{"formula": "BiTa₃O₉", "sg": "Pnma, #62", "xc": "r2SCAN meta-GGA", "bulk elastic modulus [GPa]": 160}
{"formula": "SrAl2Ge2", "sg": "P-3m1", "xc": "r²SCAN+rVV10", "bulk elastic modulus [GPa]": 63}
{"formula": "Ni₁₅Ti₄O₂₄", "sg": "Cm, #8", "xc": "r2SCAN meta-GGA", "bulk elastic modulus [GPa]": 157}
{"formula": "Cu8Ga7MoO16", "sg": "P1", "xc": "r2SCAN meta-GGA", "bulk elastic modulus [GPa]": 110}
{"formula": "BaZnOS", "sg": "Cmcm", "xc": "r2SCAN meta-GGA", "bulk elastic modulus [GPa]": 67}
{"formula": "NaBiO₂", "sg": "C2/c, #15", "xc": "r2SCAN meta-GGA", "bulk elastic modulus [GPa]": 48}
{"formula": "CeMgN2", "sg": "R-3m", "xc": "r2SCAN meta-GGA", "bulk elastic modulus [GPa]": 140}
{"formula": "K3BS3", "sg": "P21/c", "xc": "r²SCAN+rVV10", "bulk elastic modulus [GPa]": 21}
{"formula": "Hf₂ZrC₂", "sg": "C2/m, #12", "xc": "r2SCAN meta-GGA", "bulk elastic modulus [GPa]": 174}
{"formula": "Nb₃AlC₂", "sg": "P6₃/mmc, #194", "xc": "DFT (PBEsol)", "bulk elastic modulus [GPa]": 215}
{"formula": "LiCu₂Ge", "sg": "Fm-3m, #225", "xc": "r2SCAN meta-GGA", "bulk elastic modulus [GPa]": 103}
{"formula": "CaMgSi", "sg": "Pnma, #62", "xc": "r²SCAN+rVV10", "bulk elastic modulus [GPa]": 54}
{"formula": "BiScO3", "sg": "C2/c", "xc": "r²SCAN+rVV10", "bulk elastic modulus [GPa]": 103}
{"formula": "PdRh2Se4", "sg": "C2/m", "xc": "r²SCAN+rVV10", "bulk elastic modulus [GPa]": 95}
{"formula": "Ca₃MgO₄", "sg": "Cmmm, #65", "xc": "r2SCAN meta-GGA", "bulk elastic modulus [GPa]": 125}
{"formula": "orthorhombic Lu₂W₃O₁₂", "xc": "r2SCAN meta-GGA", "bulk elastic modulus [GPa]": 35}